Simulation summary

DFT-r2SCAN run on ordered Ga0.875Al0.125As (F-43m), phosphorus atom occupying a gallium lattice site, an ordered alloy, on the 4a site with 4 As neighbours at a mean 2.46 Å finished: nearest-neighbor P-As distance (charge state 0) = 2.45 Å, phosphorus displacement from the lattice site in the 0 charge state = 0.18 Å